Simulation summary

r2SCAN+rVV10 predicts that MgSnN2 in R-3m has a net magnetic moment μ of 0.0 μ_B/atom.
r2SCAN+rVV10 gives SnMg4Ge11Se24 in R3 a net magnetic moment μ of 0.0 μ_B/atom.
DFT-r2SCAN predicts that NbTaS in P4/mmm has a net magnetic moment μ of 0.0 μ_B/atom.
DFT-r2SCAN gives RuYSi in Pnma a net magnetic moment μ of 0.0 μ_B/atom.
DFT-r2SCAN gives ThYSi2 in P21/m a net magnetic moment μ of 0.0 μ_B/atom.
DFT-r2SCAN gives Ti5ScN3 in Pmn21 a net magnetic moment μ of 0.0 μ_B/atom.
DFT-HSE06 gives AlBa2PS2 in Pnma a net magnetic moment μ of 0.0 μ_B/atom.
DFT-r2SCAN gives Ca3V2O8 (calcium orthovanadate) in I4122 a net magnetic moment μ of 0.0 μ_B/atom.
DFT-r2SCAN gives NiGaSn in Cmce a net magnetic moment μ of 0.0 μ_B/atom.
DFT-r2SCAN gives Y2SbO2 in I4/mmm a net magnetic moment μ of 0.0 μ_B/atom.
HSEsol predicts that Bi3Ca2SbO12 in P312 has a net magnetic moment μ of 0.0 μ_B/atom.
DFT-r2SCAN predicts that GaZn2MgNaO5 in P21 has a net magnetic moment μ of 0.0 μ_B/atom.
r2SCAN+rVV10 predicts that Na3ScF6 (sodium hexafluoroscandate) in P21/c has a net magnetic moment μ of 0.0 μ_B/atom.
DFT-r2SCAN predicts that Sc2SeS in R3m has a net magnetic moment μ of 0.0 μ_B/atom.
DFT-r2SCAN predicts that PbAl47Si16 in I4/mmm has a net magnetic moment μ of 0.0 μ_B/atom.
r2SCAN+rVV10 gives SnTaS2 in P63/mmc a net magnetic moment μ of 0.0 μ_B/atom.